First-principles data

zirconium platinum silicide ZrPtSi₂ in Pmc2₁, #26, (010) slab, 6.9 Å film; PBE; work function: 2.98 eV